r2SCAN+rVV10 gives a shorted MIM capacitor with a wurtzite Al0.67Sc0.33N(0001) dielectric and Pt(111) electrodes (8 cation planes thick, ordered alloy with zigzag chains of the rarer cation, fcc Pt strained to fit the film, single domain, with 1 N added for each outermost cation at its top interface, polarized toward the top interface, at the interface that the polarization points away from) (remark: not checked against measurements) an Al(film)–Pt(electrode) contacts per unit interface area of 21.7 per nm², a d_min(Al_film–Pt_electrode) of 3.01 angstrom and an average Al(film)–Pt(electrode) bond length of 3.05 angstrom.